Calculated properties

We ran DFT (PBEsol) on Ac3InN (space group Pm-3m) and found that its net magnetic moment μ is 0.00 μB/atom.
When ScCoP (space group Pnma) is calculated with DFT (PBEsol), the net magnetic moment μ is 0.00 μB/atom.
When KHg2ScTe4 (space group C2/m) is calculated with r2SCAN meta-GGA, the net magnetic moment μ is 0.00 μB/atom.
When KCa7 (space group Fm-3m) is calculated with r2SCAN meta-GGA, the net magnetic moment μ is 0.00 μB/atom.
When Co2Rh2CuB2 (space group Cmmm) is calculated with r2SCAN meta-GGA (remark: the magnetic order is undecided), the net magnetic moment μ is 0.00 μB/atom.
When Ba3MoN3 (space group P63/m) is calculated with r2SCAN+rVV10, the net magnetic moment μ is 0.00 μB/atom.
We ran r2SCAN meta-GGA on InSbS2 (space group P1) and found that its net magnetic moment μ is 0.00 μB/atom.
We ran r2SCAN meta-GGA on K3TmU3O12 (space group R-3m) (remark: 4f moments left out) and found that its net magnetic moment μ is 0.00 μB/atom.
We ran r2SCAN+rVV10 on NaGeI3 (space group P1) and found that its net magnetic moment μ is 0.00 μB/atom.
We ran r2SCAN+rVV10 on SrPb2Cl6 (space group P31m) and found that its net magnetic moment μ is 0.00 μB/atom.
When TlNbS2 (space group P63/mmc) is calculated with r2SCAN meta-GGA, the net magnetic moment μ is 0.00 μB/atom.
We ran r2SCAN+rVV10 on TiBr2 (space group P-3m1) and found that its net magnetic moment μ is 0.00 μB/atom.
When CaLa2GeCl4 (space group P-3m1) is calculated with r2SCAN+rVV10, the net magnetic moment μ is 0.00 μB/atom.
We ran r2SCAN meta-GGA on KAgBi2S4 (space group Cmc21) and found that its net magnetic moment μ is 0.00 μB/atom.
We ran DFT (PBEsol) on Tc2FeP4 (space group C2/m) and found that its net magnetic moment μ is 0.08 μB/atom.
We ran DFT (PBEsol) on SrPd3Be2 (space group P6/mmm) and found that its net magnetic moment μ is 0.00 μB/atom.
We ran r2SCAN meta-GGA on LiPt (space group P-6m2) and found that its net magnetic moment μ is 0.00 μB/atom.
When Ba2Sr2Sb2O (space group I4/mmm) is calculated with r2SCAN meta-GGA, the net magnetic moment μ is 0.00 μB/atom.
When ordered Mg0.5Zn0.5 (space group Pm-3m) is calculated with r2SCAN meta-GGA, the net magnetic moment μ is 0.00 μB/atom.
We ran r2SCAN meta-GGA on CaSi2 (space group Cmmm) and found that its net magnetic moment μ is 0.00 μB/atom.
We ran r2SCAN meta-GGA on NdNiAs2 (space group P4/nmm) (remark: 4f moments left out) and found that its net magnetic moment μ is 0.00 μB/atom.
We ran r2SCAN meta-GGA on Cu3S2 (space group P63/mmc) and found that its net magnetic moment μ is 0.00 μB/atom.
We ran rev-vdW-DF2 on paraelectric SbSI and found that its net magnetic moment μ is 0.00 μB/atom.
When β-Si3N4 (space group P63/m) is calculated with r2SCAN+rVV10, the net magnetic moment μ is 0.00 μB/atom.